{"formula": "α-In2Se3-type In2S3 monolayer", "case": "in a form with sixfold metals and the middle anion off-centre, on the polar form's lattice", "xc": "r²SCAN", "remark": "not checked against measurements", "energy relative to the polar phase [meV per 5-atom cell]": 19.28}